Simulation summary

| Crystal | Space group | System | Theory | Remark | Result | expt. |
|---|---|---|---|---|---|---|
| Ca4LaLuGe2N2 | P4/mmm | 1 + 1 superlattice | DFT-PBEsol | - | elastic constant C33 174.2 GPa; elastic constant C44 56.73 GPa; Poisson's ratio (Hill average) 0.182; longitudinal speed of sound in a polycrystal 5.478 km/s; transverse speed of sound in a polycrystal 3.416 km/s; elastic Debye temperature 404.0 K | - |
| orthorhombic CuInSeS | Pmm2, no. 25 | superlattice, 3/3 stacking | DFT-PBEsol | - | volume 22.4 Å³/atom | - |
| monoclinic AuInGeSe$_{2}$S$_{2}$ | C2, no. 5 | superlattice, 1/1 stacking | SevenNet-l3i5 (machine-learned potential) | - | highest zone-centre vibration of the computed cell 329.3 cm⁻¹ | - |
| tetragonal AgCuCdSnS$_{4}$ | I$\bar{4}$, no. 82 | - | SG4 | doubtful: it includes the strain energy of another functional's geometry | formation energy -0.33 eV/atom | - |
| MnVFeSi | Pmm2 | 2 + 2 superlattice | rMS-RPBEl | doubtful: it includes the strain energy of another functional's geometry | formation energy -0.26 eV/atom | - |
| Rb2Pt3S4 | Fmmm | - | DFT-PBEsol | - | hole mass (harmonic mean over directions) 0.999 m_e | - |
| rhombohedral Cd$_{3}$MgSe$_{2}$S$_{2}$ | R3m, no. 160 | superlattice, 4/4 stacking | DFT-HSE06 | - | volume 26.5 Å³/atom | - |
| MnZnMo2O8 | P2 | 1 + 1 superlattice | DFT-r2SCAN | - | volume 11.1 Å³/atom | - |
| cubic HfNbCr$_{4}$ | F$\bar{4}$3m, no. 216 | - | RPA@r2SCAN | - | formation energy -0.11 eV/atom | - |
| cubic Co (cobalt) | Fm$\bar{3}$m, no. 225 | - | DFT-PBEsol | - | magnetic moment 1.63 μB/atom | saturation moment per atom = 1.7 μB (fcc, approximate value) |
| A15 V$_{3}$Sn | - | - | DFT (LDA) | - | density of states within about 0.4 eV of the Fermi level 1.421 states/eV per atom | - |
| V2SnSb | Pmmm | 1 + 1 superlattice | DFT (LDA) | - | density of states within about 0.4 eV of the Fermi level 0.779 states/eV per atom | - |